Simulation summary

Q: What does AM05 give for a Cd dopant on a Co site in CoTe₂ (space group Pnnm) (1 in 8)?
A: The density of states within about 0.4 eV of the Fermi energy is 0.678 states/eV per atom.

Task: estimate the PBEsol result for a two-dimensional crystal of CdNiO₂.
Answer: density of states within about 0.4 eV of the Fermi energy 0.746 states/eV per atom, spin polarization around the Fermi energy -69.86 % and maximum local spin moment 1.207 μB

Task: estimate the PBE result for a neutral Al vacancy defect (next to 8 Al, 2 Ta and 2 Ti) in TiTaNbAl₉ (space group Fmm2) (36-atom cell).
Answer: density of states within about 0.4 eV of the Fermi energy 0.393 states/eV per atom

Task: estimate the r²SCAN result for a C dopant on a N site in HfZrN (space group Pmn2₁) (25% C).
Answer: density of states within about 0.4 eV of the Fermi energy 0.436 states/eV per atom